First-principles data

LaAu (space group Cmcm, no. 63) (relaxed using the r2SCAN functional, a the shortest axis and b the longest) was studied in r2SCAN + SOC + Boltzmann transport with a constant mean free path (remark: the same calculation in r2SCAN missed its lab check; the mean Hall coefficient's sign depends on the scattering that is assumed), where its ordinary weak-field Hall coefficient at 295 K (negative if electron-like) (field along a) equals -0.290 ×10⁻¹⁰ m³/C, its ordinary weak-field Hall coefficient at 295 K (negative if electron-like) (field along b) equals -0.214 ×10⁻¹⁰ m³/C, its ordinary weak-field Hall coefficient at 295 K (negative if electron-like) (field along c) equals 1.09 ×10⁻¹⁰ m³/C and its ordinary weak-field Hall coefficient at 295 K (negative if electron-like) (averaged over directions) equals 0.197 ×10⁻¹⁰ m³/C.
gaseous MoOCl(OH) (name: chloro(hydroxo)oxomolybdenum) was studied in ωB97M-V without VV10//ωB97X-D3(BJ), where its dipole moment equals 3.01 D.
the oxidation of the Si-Si bond in the silicon cluster model Si(OH)3-SiH3 by H2O2 in aqueous solution (multi-step oxidation in 1 M etchant, no added explicit water molecules) was studied in ωB97M-V/C-PCM//B3LYP-D4 (remark: this method missed its lab check), where its Gibbs energy of the reactant complex relative to the separated reactants (25 °C) equals 19.1 kJ/mol, its Gibbs energy of the first transition state relative to the separated reactants (Si-O forms and H transfer, 25 °C) equals 125.4 kJ/mol, its Gibbs energy of the intermediate relative to the separated reactants (adduct, 25 °C) equals 75.9 kJ/mol, its Gibbs energy of the second transition state relative to the separated reactants (Si-O forms, Si-Si breaks, O-O breaks and H transfer, 25 °C) equals 103.9 kJ/mol and its Gibbs energy of the product complex relative to the separated reactants (25 °C) equals -539.6 kJ/mol.
the Sc vacancy on the Si-terminated (110) surface of CrB-type ScSi (ideal bulk truncation, energetically most favorable termination) was studied in RPBE (remark: the same calculation in r2SCAN missed its lab check on pure metals' adatoms; its lowest form is 2 × Si vacancy plus Sc vacancy plus 2 × Si adatom; a lower path may exist; a lower form of the defect may exist; uses lower magnetic states in which it wasn't relaxed; this ideal face wouldn't be stable in equilibrium), where its saddle-point energy relative to the unreconstructed defect (across [001]) equals 5.13 eV.
Within PBEsol, polar orthorhombic (space group No. 29) HfO2 co-substituted with Y (6.25% of cation sites) and Sc (6.25% of cation sites) plus compensating O-site vacancies (3.12% of O sites) (fully relaxed, one Hf28Y2Sc2O62 special quasirandom structure (SQS), single-domain, x_1 along the long axis and x_3 along P, with P referenced to fluorite) (remark: not checked against measurements) is found to have an elastic constant C44 of 77 GPa, an elastic constant C55 of 73 GPa and an elastic constant C66 of 106 GPa.
Within r2SCAN ΔSCF on HSE06 geometries, a Si atom (bonded to 4 O at 1.59 to 1.66 Å; 1.5 Å from the defect's centre; 1.0 Å into the amorphous SiO2 from the interface) at an O vacancy (charge +2; 0.2 Å into the monoclinic HfO2 from the interface) in a stack of monoclinic-phase (001) HfO2 on top of a-SiO2 (remark: atoms' shifts narrowly missed their lab check; one small model of the interface; includes a wider rearrangement of the stack; atoms move off their sites; the defect has rebonded away from its first site; not converged with the cell's size; the frozen core made Si's shifts 12% too large in test molecules) is found to have a core-level Si 2p binding-energy shift (relative to the same atom without the defect) of 0.52 eV.
the short-circuited TiN(111)/Pca2_1-Hf0.5Zr0.5O2(001)/TiN(111) heterostructure with each electrode terminated by its Ti plane (8 cation planes thick, ordered alloy, rock-salt TiN strained to fit the film, abrupt single-domain model, polarization counted from cubic fluorite, with 1/2 O removed for each outermost cation at its top interface, polarized toward the top interface) was studied in PBEsol with a finer k-mesh on r2SCAN+rVV10 geometries (remark: not checked against measurements; the film became distorted at an interface; the reference film became distorted at an interface; includes any change in the interface's reconstruction), where its energy change from the stoichiometric interface (relative to O2 at 0 K, uncorrected) equals 5.28 eV per O removed.
Within optB88-vdW//rev-vdW-DF2, CH2CHC on Ni-terminated δ-Ni2Si(100), axes b < a < c (remark: the same calculation in rev-vdW-DF2 missed its lab check) is found to have a formation energy (against CH4(g) and H2(g)) of 3.40 eV.
2,2,6,6-tetramethyl-3,5-heptanedione (enol) adsorbed on Si0.5Ge0.5(100)-(2×1), with one H on each dimer atom (coverage 0.41 per nm², reacted: C11H21O2 (with H from the surface, on Si)) was studied in RPBE-D3//r2SCAN+rVV10 (remark: not checked against measurements; one random arrangement of the alloy; other products may be lower), where its reactive adsorption energy from the gas (negative if exothermic) equals -1.07 eV.
gaseous ZrEtCl3 (name: trichloro(ethyl)zirconium) was studied in ωB97M-V//ωB97X-D3(BJ), where its change in the cation's energy on relaxing from the neutral's geometry equals -0.82 eV and its change in the anion's energy on relaxing from the neutral's geometry equals -0.54 eV.
the reaction MoH2Cp2* → MoHCp2* + H* on Si-terminated tetragonal MoSi2(112) precovered with 15.7 Si per nm² (1.65 nm² cell) was studied in harmonic transition-state theory on optB88-vdW//rev-vdW-DF2 (remark: the same calculation in rev-vdW-DF2 missed its lab check on clean surfaces' barriers; the barrier may be far too high, as the path may not begin at the reactant's lowest pose; the search may have missed a lower arrangement of the layer; the layer is metastable; may be too fast, as any rise to the separated fragments isn't counted), where its log10 of the reaction probability per collision from the gas (300 °C) equals 0.0.
Within PBEsol, Pt at the Ti position (Pt_{Ti}) in rock-salt titanium carbide (remark: not checked against measurements) is found to have an isotropic principal value of the elastic dipole (positive if it expands the crystal) of 1.9 eV.